formula; space group; functional; result; experiment
Ca3Bi2; R-3; DFT-r2SCAN; softest optical mode frequency at q = 0 (negative if unstable) 52.77 cm-1; -
SiTe; Cmc21, orthorhombic; evGW@r2SCAN; theoretical VBM–CBM gap 1.23 eV; SiTe (amorphous): optical gap 1.24 eV (mobility edge to mobility edge transition, pump-probe reflectivity)